According to DFT-LDA, a silicon-on-aluminum substitution (site 2 of 2) in Sc₅Al₃N₈ [P4mm] (x_Si = 16.7%) has a calculated widest band gap in the vicinity of the Fermi level of 0.356 eV and a calculated occupied-unoccupied gap of 0.000 eV. According to SCAN, a (001)-oriented surface of zirconium titanate (ZrTiO₄) [P2₁] (thickness t = 5.1 Å) has an ionisation energy of 4.88 eV. According to vdW-DF-cx, LaNi₂SnP [P4/nmm] has an average DOS within approximately ±0.2 eV of the Fermi level of 0.622 states/eV per atom. At the mBEEF level, a palladium-on-iridium substitution in MgMoIr₂ [P4/mmm] (1/16 substitution) (remark: doubtful: it includes the strain energy of another functional's geometry) shows a ΔE_sub of -0.12 eV. At the r2SCAN-L level, Ca₅Ag₃ [Fmmm] shows an average DOS within approximately ±0.4 eV of the Fermi level of 0.693 states/eV per atom. According to DFT (r2SCAN), a (0001)-oriented surface of BaMn₃As₃ [P6₃/m] (thickness t = 6.1 Å) (remark: doubtful) has a surface energy per unit area of 0.69 J m⁻². According to BLYP, the (10-11) surface of Fe3Ga2 [R-3m] (13.5 Å film) has an average DOS within approximately ±0.2 eV of the Fermi level of 0.741 states/eV per atom, a spin polarisation in the vicinity of the Fermi level of -29.36 % and a highest spin magnetic moment among all atomic sites of 2.664 μB. At the DFT (PBEsol) level, BeZnMg₆S₈ [Amm2] (remark: doubtful) shows an orientationally averaged effective hole mass (harmonic average) of 0.615 m_0. At the DFT (r2SCAN) level, the (11-20) surface of LuTeH [P-6m2] (9.6 Å film) shows a surface energy per unit area of 0.79 J m⁻². At the hybrid DFT (HSE06) level, GaAl₆As₆Sb [R3m] shows a calculated widest band gap in the vicinity of the Fermi level of 1.001 eV and a calculated occupied-unoccupied gap of 1.001 eV. At the DFT (PBEsol) level, a (010)-oriented surface of K₂BF₆ [Cm] (thickness t = 5.2 Å) shows a surface energy per unit area of 0.10 J m⁻². According to SOGGA11, C substituting for B in AlB2-type ScB2 [P6/mmm] (1 in 16) has an average DOS within approximately ±0.4 eV of the Fermi level of 0.299 states/eV per atom. According to HSE12s, a (112̄0)-oriented surface of LaNiO₆I [P312] (thickness t = 5.2 Å) has a calculated band gap E_g of 2.56 eV. At the DFT (r2SCAN) level, Rb₄Al₃InGa₂ [Imm2] shows a formation energy from the elements of -0.13 eV/atom. At the DFT (PBEsol) level, the (010) surface of YC [C2/m] (3.5 Å film) shows an average DOS within approximately ±0.2 eV of the Fermi level of 0.828 states/eV per atom. According to hybrid DFT (HSE06), Rb2Al2Se3S [Pm] has a calculated band gap E_g of 3.68 eV.